CoPt6Ni (P4/mmm); PET-OMat-S (machine-learned potential); bulk modulus K 219 GPa
Ni7AuSn8 (#164); HSE06; bulk modulus K 121 GPa
Al2SnTe (#122); r²SCAN; bulk modulus K 47 GPa
NaLuTe2 (#187); PET-OMAD-S (machine-learned potential); bulk modulus K 28 GPa
Sc3SnC2 (#194); PBEsol; bulk modulus K 101 GPa
HfCo4Zn2Ge (#123); r²SCAN; bulk modulus K 193 GPa
Nb4Zn3 (#191); r²SCAN; bulk modulus K 167 GPa
Ag2CdSnSTe3 (#9); r²SCAN; bulk modulus K 42 GPa
Ti4MoGa (#124); r²SCAN; bulk modulus K 130 GPa
Ba4Pd (#221); HSE06; bulk modulus K 14 GPa
Hg3S2Se (P63mc); Stillinger-Weber (force field); bulk modulus K 62 GPa
Cs3RhClF5 (#8); PBEsol; bulk modulus K 9 GPa